With optB86b-vdW, we obtain for Rh3Al5 [P-6m2] a formation energy from the elements of -0.58 eV/atom.
With HSE06, we obtain for SiGe₇ [I4̄2m, no. 121] (remark: doubtful: it includes the strain energy of another functional's geometry) a formation energy from the elements of 0.01 eV/atom.